Computed values

a-InGaZnO (In:Ga:Zn = 2:1:3), In atom (neighbours O at 2.07, 2.07, 2.12, 2.13 and 2.19 Å; nearest metal Zn at 2.92 Å; 2.51 Å from the defect) at interstitial H (charge +1; as a hydroxyl; nearest metals Ga at 2.5 Å, In at 2.5 Å, Ga at 2.8 Å, Zn at 2.9 Å and In at 2.9 Å)
functional: LAK on r²SCAN geometries
remark: such values missed their lab check, which had only other elements; a learned potential made the glass
C_Q (e²qQ/h) of ¹¹⁵In: 267 MHz
asymmetry η_Q of the quadrupole coupling tensor: 0.19

a-InGaZnO (In:Ga:Zn = 3:1:1), In atom (bonded to 4 O; to 5 O without the defect; 2.54 Å from the defect) at an O vacancy (charge +2; the missing O was bonded to 3 In; nearest metals In at 2.4 Å, In at 2.5 Å, In at 3.0 Å, Zn at 3.1 Å and In at 3.2 Å)
functional: LAK on r²SCAN geometries
remark: such values missed their lab check, which had only other elements; a learned potential made the glass
C_Q (e²qQ/h) of ¹¹⁵In: 198 MHz

a-InGaZnO (In:Ga:Zn = 2:3:1), In atom (bonded to 6 O at 2.08 to 2.28 Å), defect-free, quenched sample 3
functional: r²SCAN with semicore states
remark: such values missed their lab check, which had only other elements; a learned potential made the glass
C_Q (e²qQ/h) of ¹¹⁵In: 250 MHz

a-InGaO (In:Ga = 3:1), In atom (bonded to 5 O at 2.09 to 2.20 Å), defect-free, quenched sample 8
functional: r²SCAN with semicore states
remark: such values missed their lab check, which had only other elements; a learned potential made the glass
C_Q (e²qQ/h) of ¹¹⁵In: -186 MHz